Simulation summary

Calculations on an isolated slab with 6 metal-atom layers built from bulk P21/c ZrO2 in the (111) orientation (Al-doped in the top cation layer, 2 Al on Zr sites and 1 oxygen vacancy per 49 Å², unpassivated) with one-shot HSE06 on r²SCAN+rVV10 orbitals and geometries (remark: the same calculation in r2SCAN+rVV10 missed its lab check) yield a dopant site energy relative to the mid-film position (negative = more stable) of -0.887 eV per Al.

Calculations on the transition state for acid hydrolysis of the Y-O bond of Y(OH)2(H2O)-OY(OH)2(H2O) (an Y2O3 cluster model) by H3O⁺ in water (3 further explicit waters, etchant at 1 mol/L, hydrolysis; at this point: Y-O breaks) with B3LYP-D4/C-PCM yield an absolute value of the imaginary frequency of 71 cm^-1.

Calculations on a Pt interstitial defect in ordered Hf0.5Zr0.5O2 (P2_1, No. 4) (ordered compound, μi set to the pure elements) with r²SCAN with HSE06 band edges (remark: a lower state may be missing; not checked against measurements) yield a formation energy with the Fermi level at midgap of 6.27 eV and a lowest-formation-energy charge state at midgap of 2 e.

With RPBE//r²SCAN+rVV10, we obtain for the reaction N2H4 → NHNH2* + H* (dissociative adsorption) on bare GaAs(110) (1.35 nm² cell) (remark: r2SCAN+rVV10 missed its lab check on barriers) a surface reaction barrier from the adsorbed reactant, E_act of 1.99 eV, a transition-state energy relative to the separated reactants of 1.29 eV and a reverse barrier of 0.93 eV.

Calculations on a Ga atom (bonded to 4 O; 3.76 Å from the defect) at interstitial H (charge +1; as a hydroxyl; nearest metals Ga at 2.4 Å, Ga at 2.4 Å, In at 2.8 Å, In at 2.9 Å and Ga at 3.0 Å) in a-InGaO (In:Ga = 1:1) with r²SCAN (remark: such values missed their lab check; a learned potential made the glass; includes a lasting rearrangement of the glass) yield a gallium-71 quadrupolar coupling C_Q of 17.8 MHz and an EFG tensor asymmetry of 0.39.

Calculations on an ordered monolayer of the thiol C10H5F17S (R-SH → RS* + ½ H2, R = 1H,1H,2H,2H-perfluorodecyl) on bare WC(0001), ending in W with r²SCAN+rVV10 on rev-vdW-DF2 geometries (remark: this kind of calculation missed its lab check) yield a packing density with the lowest energy per molecule among 2.28, 2.73 and 3.42 of 2.28 molecules/nm².

Calculations on an O atom (bonded to 1 In and 3 Zn; 3.44 Å from the defect) at interstitial H (charge -1; as H on metal; nearest metals Zn at 1.7 Å, Zn at 1.7 Å, Ga at 2.9 Å, Zn at 3.1 Å and Ga at 3.4 Å) in a-In–Ga–Zn–O with cation ratio In:Ga:Zn = 1:3:6 with LAK on r²SCAN geometries (remark: such values missed their lab check; a learned potential made the glass; usually not the lowest form at this charge; the sign means little, as η is near 1) yield a nuclear quadrupole coupling constant C_Q of ¹⁷O of 1.53 MHz.

With r²SCAN on r²SCAN+rVV10 geometries, we obtain for an O atom (in C8H24N4O3Ta; bonded to C, O and Ta) of the adsorbed product of the step O-Ta(NMe2)4* + O3 → O-Ta(NMe2)3(NMeCH2-OOOH)* (earlier: Ta(NMe2)5 binds at O-H and loses NMe2 as HNMe2) on α-cristobalite SiO2(101) with 4.9 Q³ silanols/nm² (θ = 0.61 nm⁻²) (remark: the product may have lower forms; less sure, as electrons probably drifted into a level that the hole pulls down) a final-state Bader charge of O, including the core-hole charge of -0.39 e and an extra electrons in the adsorbate's Bader volumes with the core hole relative to the ground state (overestimate of charge transfer) of 0.09.

With PBEsol, we obtain for the solute element Mn at the (0001)-oriented free surface of Ru (P6_3/mmc, No. 194) (Mn as a ledge adatom at the close-packed B ledge (triangular riser), line density 1/(8.1 Å), unreconstructed (01-19) vicinal face, terraces of mean width 10.5 Å bounded alternately by A and B ledges) a Mn magnetic moment of 3.5 μB.

With r²SCAN on HSE06 geometries, we obtain for Na on the Mg site neighboring a missing Mg atom in MgO (Fm-3m, No. 225) (charge +1, spin 2, about C2v symmetry, nucleus: O with 6 Mg at 2.06 to 2.14 Å, 5.83 Å from the atom with the most spin, mean of 2 alike) (remark: in a test radical the isotropic part was over 25% off the all-electron value) an isotropic ¹⁷O HFCC of -1.09 MHz and an anisotropic ¹⁷O hyperfine coupling constant b (A∥ = a + 2b) of -1.78 MHz.

With G0W0@ωB97X-D3(BJ)//ωB97X-D3(BJ), we obtain for gaseous BrO2 (name: bromine dioxide) (remark: not checked against measurements) an EB of occupied level 1 (numbered from the HOMO, degenerate levels grouped) of 10.5 eV, an EB of occupied level 2 (numbered from the HOMO, degenerate levels grouped) of 11.5 eV, an EB of occupied level 3 (numbered from the HOMO, degenerate levels grouped) of 12.2 eV, an EB of occupied level 4 (numbered from the HOMO, degenerate levels grouped) of 12.5 eV, an EB of occupied level 5 (numbered from the HOMO, degenerate levels grouped) of 13.3 eV and an EB of occupied level 6 (numbered from the HOMO, degenerate levels grouped) of 15.6 eV.

With rev-vdW-DF2//r²SCAN+rVV10, we obtain for the etch step *Hf + *OH + HF(g) + NH3(g) → *Hf-F + H2O(g) + NH3(g) (HF turning OH into H2O, with NH3 as the proton's relay) on amorphous HfO2 with an OH coverage of 6.7 nm⁻² (simulation cell with a 1.19 nm² cross-section parallel to the surface) (remark: not checked against measurements; a higher saddle may lie on the way; one patch of a glass that a learned potential made; the product is barely a minimum; the saddle covers only a later part of the step; the saddle covers only part of the step) a reverse activation energy from the adsorbed products of 0.00 eV.

With PBEsol, we obtain for a 5-atom aluminum nucleus on the clean RuO2(110) surface (most stable configuration found, no reaction with the surface) (remark: the same calculation in r2SCAN+rVV10 missed its lab check; a larger cell may hold a lower, longer shape; rests on an intact structure that is metastable against reacting with the surface; the slab's magnetism may be an artefact; the flat form isn't level) a −E_form per atom of the adsorbed cluster, relative to isolated adatoms (positive = stable) of 0.22 eV, an energy to remove one atom from the cluster as an isolated adatom of -0.01 eV, a formation energy per metal atom (reference: bulk metal) of -0.96 eV, an energy released per atom on forming the adsorbed cluster from free gas-phase atoms (positive if exothermic) of 4.77 eV and a fragmentation energy into adsorbed clusters of 3 and 2 atoms of -0.73 eV.

With DD-PBE0 on HSE06 geometries, we obtain for Ti on the Zr site neighboring a missing O atom in monoclinic ZrO2 (charge -1, spin 1/2, on the O site with 3 Zr at a mean 2.09 Å, about C1 symmetry, nucleus: Zr with 6 O at 2.04 to 2.29 Å, 3.85 Å from the atom with the most spin) (remark: hardly checked against measurements for such a metal; the isotropic part lacks core polarization) an anisotropic component (A∥ − A_iso)/2 of the ⁹¹Zr hyperfine tensor of 3.74 MHz.

Calculations on the reaction Ge2H5* → GeH2* + GeH3* (decomposition of an adsorbed fragment; the group's GeH3 moves to a surface Ge atom that is three or more bonds from its site, and its Ge atom bonds to a surface Ge atom that is bonded to its site) at the two atoms of one dimer (Ge-Ge2H5 and Ge-H) on otherwise unpassivated Si(001)-(2×1) with Ge in the topmost layer (cell cross-section 2.36 nm² parallel to the surface) with r²SCAN+rVV10 (remark: not checked against measurements; the reference surface relaxed to a lower form) yield a ΔEr (product at best site found) of -0.40 eV.

With PBEsol, we obtain for Sr-Zr co-doped wurtzite AlN with 12.5% Sr and 12.5% Zr on the cation sites (σ = 0, Al36Sr6Zr6N48 SQS (one configuration), homogeneous P reversal, wurtzite → h-BN-like → inverted wurtzite) (remark: not checked against measurements) an energy barrier to polarisation reversal, ΔEb of 168.3 meV per formula unit, an E_reversed − E_initial (dopants fixed in place) of -13.5 meV per formula unit and a Psp (half the switching charge along c) of 116.8 μC cm⁻².

Calculations on the reaction [V(NH3)(H2O)5]³⁺ ⇌ [V(NH3)(OH)(H2O)4]²⁺ + H⁺ in aqueous solution with ωB97M-V/SMD//B3LYP-D4 with 12 explicit outer waters (remark: this method missed its lab check; the method's mean absolute error on like measurements is 1.6 log units) yield an acidity constant pK_a at 25 °C of 0.1 and a ΔrG⦵(25 °C) of 0.5 kJ/mol.

Calculations on gaseous InCl3(py) (name: trichloro(pyridine)indium) with G0W0@ωB97X-D3(BJ)//ωB97X-D3(BJ) yield an EB of occupied level 1 (numbered from the HOMO, degenerate levels grouped) of 11.0 eV.

With rev-vdW-DF2, we obtain for inward diffusion of N at the Si/Ti-terminated C54-TiSi2(131) surface (axes a < b < c, the most weakly bound atom of an adsorbed layer of 5.4 N atoms/nm² (4 per cell), with the others left on the surface, from its most stable site on the surface to that up to 2.15 Å deep) (remark: not checked against measurements; a lower route may have been missed) an overall energy barrier without zero-point correction of 0.99 eV, a ZPE(TS) − ZPE(IS) of -0.03 eV and a pre-exponential factor at 300 °C of 8.2e+12 s⁻¹.

With PW6B95-D3(BJ)//ωB97X-D3(BJ), we obtain for the bimolecular gas-phase exchange InH2Cl + SiH4 → InH3 + SiH3Cl (remark: not checked against measurements) a ΔH‡ (298 K, singlet path, vs. separated reactants) of 72.4 kJ/mol.

With r²SCAN with HSE06 band edges, we obtain for Ti on Al's site in InAl3P4 (P-43m) (an ordered alloy, with the pure elements as reservoirs) (remark: not checked against measurements) a formation energy with the Fermi level at midgap of 0.68 eV and a lowest-formation-energy charge state at midgap of 0.00 e.

With DD-PBE0 on HSE06 geometries, we obtain for C on the N site neighboring Zr on the Al site in 2H-AlN (charge -1, spin 1/2, about Cs symmetry, nucleus: Zr with 4 N at 2.09 to 2.78 Å and 1 C at 2.14 Å, part of the defect and with the most spin) (remark: hardly checked against measurements for such a metal; the orbital term is left out, and may be large; the isotropic part lacks core polarization) an anisotropic component (A∥ − A_iso)/2 of the ⁹¹Zr hyperfine tensor of -13.0 MHz.

Calculations on cleavage on the (101) plane of BaTiO3 (P4mm) (tetragonal perovskite structure, cut between atomic planes 0.05 Å apart, with O outermost on both sides) with r²SCAN (remark: in r2SCAN the structure is unstable, or nearly so, even before it's strained; on a k-mesh that may miss the band edges) yield a computed bandgap at a rigid opening displacement of 1.4 Å of 0.70 eV, a computed bandgap at a rigid opening displacement of 1.9 Å of 0.17 eV, a computed bandgap at a rigid opening displacement of 2.6 Å of 0.00 eV and a computed bandgap at a rigid opening displacement of 3.6 Å of 0.00 eV.

Calculations on the gas-phase reaction MoO2(acac)2 + SiH4 ⟶ Mo(SiH3O)(acac)2(OH), an addition (acac: acetylacetonate) with ωB97X-D3(BJ) yield an interatomic distance of the former H–Si bond in the product of 4.85 Å, a Mayer bond order (MBO) of the cleaved H–Si bond in the product of 0.00, a r_H–O (new bond, product geometry) of 0.97 Å, a BO_Mayer(H–O) of the new bond in the product of 0.94, a r_Si–O (new bond, product geometry) of 1.64 Å and a BO_Mayer(Si–O) of the new bond in the product of 1.11.